{"formula": "Si(111), with one H on each top Si atom, then modified (added HF: 5.2 per nm²)", "case": "recoil ejection of SiF3 from the surface, kick along the outward normal to the group SiF3 as a whole, which has 1 Si-Si bond to the surface and whose Si lies 1.13 Å below the highest atom, 1.15 nm² cell at 0 K, one trajectory after a recoil of 6.271 eV", "xc": "r2SCAN molecular dynamics", "magnetic moment summed over the atomic spheres of the SiF₃ at 146.8 fs [Bohr magnetons]": 0.00, "magnetic moment summed over the atomic spheres of the SiF₃ at 191.8 fs [Bohr magnetons]": 0.02}